DFT results

trimolybdenum silicide (Mo3Si) (Pm-3n), chlorine atoms randomly occupying molybdenum lattice sites, 8% of Mo sites, equivalent to 6.2 per 100 total lattice sites
functional: DFT-PBEsol
remark: many defects may have changed form on relaxing
RMS atomic displacement from lattice sites: 0.23 Å
largest principal strain against the perfect crystal at equal volume, in any cell, uncertain by up to 2 points: 1.2 %

titanium disilicide (TiSi2) (Fddd), silver atoms randomly occupying titanium lattice sites, 19% of Ti sites, equivalent to 6.2 per 100 total lattice sites
functional: DFT-PBEsol
RMS atomic displacement from lattice sites: 0.11 Å
largest principal strain against the perfect crystal at equal volume, in any cell, uncertain by up to 2 points: 1.1 %